First-principles data

| Compound | Space group | Case | Functional | Result |
|---|---|---|---|---|
| SrLaNiH5 | P2_1/c, monoclinic | - | DFT-r2SCAN | energy of formation -0.5 eV per atom |
| MgSi4(CN2)3N4 | P2, monoclinic | - | PBE0 | net moment 0.0 μB per atom |
| Ta2Os3IrZn2 | Pn-3m, cubic | - | DFT-r2SCAN | density 17.62 g/cm³; energy above competing phases 26 meV/atom; cohesive energy 6.58 eV/atom; states at Fermi level 0.50 per eV per atom |
| Ge2As2S7 | P-1 | (001) surface | DFT-r2SCAN | surface energy 0.0 J/m² |